First-principles data

Al1 Ge2 O6 Rb1 (Cmcm) was studied in HSE06 hybrid DFT, where its calculated E_g (direct) equals 6.33 eV.
Hf1 Mg1 N2 (R-3m) was studied in HSE06 hybrid DFT, where its calculated E_g (direct) equals 3.48 eV, its D_calc equals 8.55 g/cm3 and its signed distance to the hull of all other phases (positive above) equals 14 meV/atom.
Within HSE06 hybrid DFT, Lu2 O6 W1 (Fddd) is found to have a calculated E_g (direct) of 4.49 eV.
La2 Na1 Nb1 O6 (P21/c) was studied in HSE06 hybrid DFT, where its calculated E_g (direct) equals 5.36 eV, its D_calc equals 5.87 g/cm3 and its signed distance to the hull of all other phases (positive above) equals 3 meV/atom.
Within r2SCAN meta-GGA, F6 Fe1 Li1 Pd1 (R3) is found to have a calculated E_g (direct) of 2.16 eV.
CrO3 (Ama2) was studied in HSE06 hybrid DFT, where its calculated E_g (direct) equals 3.49 eV. Experiment gives CrO3 (Ama2) an optical gap of 2.0 eV.
Within HSE06 hybrid DFT, Cr1 Mn1 O4 Zn1 (P43) is found to have a calculated E_g (direct) of 2.56 eV.
Within r2SCAN+D4, (H3O)Cl2 (C2/m) is found to have a calculated E_g (direct) of 3.31 eV.
Ba1 Na1 Sb1 (P4/nmm) was studied in r2SCAN meta-GGA, where its calculated E_g (direct) equals 0.90 eV.
Pb2NiWO6 (R3) was studied in r2SCAN+U, where its calculated E_g (direct) equals 2.99 eV.
Ag1 Cs1 F3 (I4/mcm) was studied in r2SCAN meta-GGA, where its calculated E_g (direct) equals 0.24 eV.
Within HSE06 hybrid DFT, WOCl3 (Immm) is found to have a calculated E_g (direct) of 1.16 eV.
CuNiCl3 (Cmcm) was studied in DFT (PBE), where its calculated E_g (direct) equals 0.63 eV.
Co3 O8 Sr3 (P-3) was studied in r2SCAN meta-GGA, where its calculated E_g (direct) equals 1.09 eV.
Within r2SCAN meta-GGA, Co2 Cu3 O10 V2 (P-3m1) is found to have a calculated E_g (direct) of 0.72 eV.
Within HSE06 hybrid DFT, B1 Cs1 S3 Zn1 (Ama2) is found to have a calculated E_g (direct) of 3.74 eV.